Calculated properties

SevenNet-l3i5 (machine-learned potential) run on LiAlSn2O6 in R3, no. 146 (remark: without LO-TO splitting) finished: highest phonon wavenumber at q = 0 (without LO–TO splitting) = 671 1/cm